With MACE-MPA-0 (machine-learned potential), we obtain for Li3TlTe3 in Pm-3m a volume of 31.9 A^3/atom.

With PW91+U, we obtain for a sheet of CrSBr in Pmmn (2 layers) a total magnetic moment per atom of 1.00 Bohr magnetons per atom.

With HSE06@PBE, we obtain for Ga₂AlAs₃(0 1 0) in Imm2 (6.0 Å film) a calculated energy band gap of 0.94 eV.

With PET-OMat-S (machine-learned potential), we obtain for ordered In₀.₅Al₀.₅P₀.₅As₀.₅(11-20) in P3m1 (8.2 Å film) a γ_surf of 0.56 J m-2.